Simulation summary

H2 on CH2CHCH2-precovered Ru(0001) (2.9 CH2CHCH2/nm²), lateral cell area: 1.02 nm² by rev-vdW-DF2 (remark: this method missed its lab check on clean surfaces) -> adsorption energy (negative if bound) -0.43 eV
RuCl2(CO)3 adsorbed on aluminum-terminated RuAl(100) after deposition of 14.9 at./nm² of aluminum, lateral cell area: 1.07 nm² by optB88-vdW//rev-vdW-DF2 (remark: the same calculation in rev-vdW-DF2 missed its lab check on clean surfaces; it may split as it lands; the layer is metastable) -> adsorption energy (negative if bound) -4.62 eV